Computed values

transition-state theory on RPBE run on a single Mo adatom on two layers of pseudomorphic Ru on Cu(111) (remark: not checked against measurements; the adatom is partly embedded, or the surface buckles under it; probably depends on the cell's size; the added element's arrangement is assumed; the prefactor is assumed, and may be tenfold off) finished: exchange rate per path with a surface atom at 25 °C = 3e-10 s⁻¹, exchange rate per path with a surface atom at 100 °C = 1.2e-05 s⁻¹, exchange rate per path with a surface atom at 250 °C = 2.1 s⁻¹, exchange rate per path with a surface atom at 400 °C = 1800 s⁻¹
transition-state theory on PBEsol with r2SCAN+rVV10's prefactor run on single Ru atom adsorbed on a pseudomorphic Pd bilayer on Mo(110) (remark: not checked against measurements; the adatom is metastable, as it's lower once it enters or rearranges the surface; the adatom is partly embedded, or the surface buckles under it; probably depends on the cell's size; the added element's arrangement is assumed; the prefactor is assumed, and may be tenfold off) finished: exchange rate per path with a surface atom at 25 °C = 17000 s⁻¹, exchange rate per path with a surface atom at 100 °C = 800000 s⁻¹, exchange rate per path with a surface atom at 250 °C = 6.4e+07 s⁻¹, exchange rate per path with a surface atom at 400 °C = 7.2e+08 s⁻¹